Computed values

At the HSE06-D3(BJ)//r2SCAN+rVV10 level, the reaction AsH3(g) + H* → AsH2* + H2(g) (exchange with a surface group; the two bonds swap partners) at a surface Sn atom next to Ge on hydrogen-passivated germanium (001) surface with 2×1 periodicity (lateral cell area of 2.56 nm²) (remark: not checked against measurements) shows an activation barrier (from the adsorbed state) of 1.57 eV, a transition-state energy (relative to the separated reactants) of 1.26 eV, a reverse barrier (from the adsorbed products) of 2.08 eV and an overall barrier (largest rise from any state to a later one, desorption included) of 1.57 eV.